DFT results

Calculations on a single Ru adatom on Cu(110) under 1.5% of biaxial compression with r2SCAN+rVV10 yield a shortest distance to an Cu atom at the most stable adsorption site of 2.46 angstrom, an adatom height at the lowest-energy site, relative to the outermost atom of the clean surface of 1.22 angstrom, a Bader charge at the most stable site of -0.04 e and a magnitude of the adatom's Hirshfeld magnetic moment (spin only) at the lowest-energy site of 2.19 μB.